DFT results

- C15 TiCo2 (Fd-3m, No. 227), uniaxially strained by +3% along [001], zero transverse strain: GGA-PBEsol average nearest-neighbor distance ⟨d_NN⟩ 2.457 angstrom, smallest first-neighbour distance of cobalt 2.320 angstrom, longest Co bond length in the first coordination shell 2.356 angstrom
- GeSi4C5 (I-4m2, No. 119), keeping the PbSi4C5 lattice: GGA-PBEsol average nearest-neighbor distance ⟨d_NN⟩ 1.954 angstrom, Ge-site bond length averaged over the 4 nearest neighbours 2.014 angstrom
- VNiZn (Imm2, No. 44), keeping the VNiAg lattice: GGA-PBEsol average nearest-neighbor distance ⟨d_NN⟩ 2.597 angstrom, Zn-site bond length averaged over the 12 nearest neighbours 2.659 angstrom
- MgCdCu2O4 (Pm), +1.2% shear strain between [010] and [100]: GGA-PBEsol average nearest-neighbor distance ⟨d_NN⟩ 1.968 angstrom, smallest first-neighbour distance of magnesium 1.975 angstrom, longest Mg bond length in the first coordination shell 1.995 angstrom
- Ba2TiPbO6 (Amm2, No. 38), applied [001]–[010] shear of +2.25%: GGA-PBEsol average nearest-neighbor distance ⟨d_NN⟩ 2.125 angstrom, smallest first-neighbour distance of lead 2.083 angstrom, longest Pb bond length in the first coordination shell 2.183 angstrom
- Cu2InAl3 (Fmm2, No. 42), applied [001]–[010] shear of +1.5%: GGA-PBEsol average nearest-neighbor distance ⟨d_NN⟩ 2.565 angstrom, smallest first-neighbour distance of indium 2.681 angstrom, longest In bond length in the first coordination shell 3.387 angstrom
- HfTiSe6, atomically thin sheet, keeping the HfTiS6 lattice: GGA-PBEsol average nearest-neighbor distance ⟨d_NN⟩ 2.528 angstrom, vertical height h between the lowest and highest atoms 6.223 angstrom, mean distance between the Se site and its first-shell neighbors 2.594 angstrom
- beta-Y2Si2O7, -3% (100) biaxial strain, out-of-plane dimension fixed: r²SCAN average nearest-neighbor distance ⟨d_NN⟩ 1.717 angstrom, smallest first-neighbour distance of oxygen 1.600 angstrom, longest O bond length in the first coordination shell 1.632 angstrom
- CrTeMo2O12 (I4mm, No. 107), keeping the WTeMo2O12 lattice: GGA-PBE (remark: doubtful) average nearest-neighbor distance ⟨d_NN⟩ 1.814 angstrom, Cr-site bond length averaged over the 6 nearest neighbours 1.869 angstrom
- ZrTaSiGe (Pmn21, No. 31), keeping the TiTaSiGe lattice: GGA-PBE average nearest-neighbor distance ⟨d_NN⟩ 2.593 angstrom, Zr-site bond length averaged over the 11 nearest neighbours 2.865 angstrom
- TaNb2C3 (Immm, No. 71), +2% (001) biaxial strain, out-of-plane dimension fixed: LDA average nearest-neighbor distance ⟨d_NN⟩ 2.230 angstrom, smallest first-neighbour distance of tantalum 2.219 angstrom, longest Ta bond length in the first coordination shell 2.255 angstrom
- Ti4C3 (R-3m), +3% biaxial strain in the (10-10) plane, other dimensions held: GGA-PBEsol average nearest-neighbor distance ⟨d_NN⟩ 2.097 angstrom, smallest first-neighbour distance of carbon 2.063 angstrom, longest C bond length in the first coordination shell 2.274 angstrom
- InGaAlP3 (Imm2), on the lattice of InGaAlAs3: GGA-PBEsol average nearest-neighbor distance ⟨d_NN⟩ 2.491 angstrom, P-site bond length averaged over the 4 nearest neighbours 2.517 angstrom
- Hf3Nb2Se8Te2 (P3m1, No. 156), keeping the Hf3V2Se8Te2 lattice: PBE+D3(BJ) average nearest-neighbor distance ⟨d_NN⟩ 2.659 angstrom, Nb-site bond length averaged over the 6 nearest neighbours 2.624 angstrom
- HfN (Fm-3m, No. 225), keeping the TiN lattice: GGA-PBEsol average nearest-neighbor distance ⟨d_NN⟩ 2.102 angstrom, Hf-site bond length averaged over the 6 nearest neighbours 2.102 angstrom
- In3AlO6 (R3, No. 146), +1.6% (0001) biaxial strain, out-of-plane dimension fixed: GGA-PBEsol average nearest-neighbor distance ⟨d_NN⟩ 2.021 angstrom, smallest first-neighbour distance of indium 2.133 angstrom, longest In bond length in the first coordination shell 2.303 angstrom